Computed values

HSE predicts that WTeS (P-3m1) has a calculated band gap of 0.75 eV.
AMSET without the carriers' screening of phonons (r²SCAN's bands fitted to HSE06's, with spin-orbit coupling) gives α-GeSe (Pnma) a share of polar phonons in the pure crystal's scattering of electrons at 300 K of 78 %, a ratio of the best axis's peak power factor with electrons at 300 K by AMSET to the worst axis's at that doping of 2.4, a peak power factor with electrons at 300 K by AMSET along the best axis of 51.0 μW/(cm K²), a conductivity with 10¹⁹ electrons per cm³ at 300 K by AMSET of 146 S/cm and a mobility with 10¹⁹ electrons per cm³ at 300 K by AMSET of 91 cm²/(V s).
r²SCAN+rVV10 predicts that the (100) surface of La5As4Br (I4/m) has a surface energy of 0.96 J/m2.
HSE gives MgHf4O9 (C2/m) a calculated least direct gap of 5.28 eV and a calculated band gap with spin-orbit coupling of 5.28 eV.
Meep, on r²SCAN predicts that zirconium carbosulfide MAX phase has a wire-grid extinction ratio at 365 nm of 19.9 dB and a wire-grid transmittance at 365 nm of 66 %.
r²SCAN+U+rVV10 gives RbMoBr3Cl3 (Cm) a bulk modulus of 14 GPa.
r²SCAN gives RbBiSiS4 (P21/c) a net moment of 0.00 μB/atom.
r²SCAN predicts that the Nb5AlSn2 (211) surface (#140) has a work function of 3.82 eV.
r²SCAN predicts that ditungsten nitride (#194) has a redness a* less yellowness b* of -4.7.
r²SCAN gives B8O (Cm) a net moment of 0.00 μB/atom.
r²SCAN gives LiYTe2 (#166) a net moment of 0.00 μB/atom.
r²SCAN gives Zr5AgSb3 (P63/mcm) a net moment of 0.00 μB/atom.
r²SCAN predicts that YIn (#63) has a shear modulus of 34 GPa and a Young's modulus of 85 GPa.
r²SCAN+rVV10 predicts that Rb3TlO3 (#14) has a bulk modulus of 36 GPa.
anisotropic Eliashberg theory in r²SCAN predicts that Sc4Pd3Cu (#123) has a superconducting temperature by anisotropic Eliashberg theory in r2SCAN, with any correction for spin-orbit coupling of 1.0 K.
HSE gives strontium metaborate (#60) a lattice thermal conductivity in its best direction at 300 K by the Boltzmann equation in HSE06 of 9.56 W/(m K).